Compound & Space group & Functional & Remark & ΔH$_{mix}$ relative to PbSiGe$_{2}$ (P$\bar{4}$m2) and PbSiC$_{2}$ (P$\bar{4}$m2) [meV atom⁻¹] \\
\hline
Pb$_{2}$Si$_{2}$GeC$_{3}$ & Fmm2, orthorhombic & optB88-vdW & doubtful: it includes the strain energy of another functional's geometry & 133.1 \\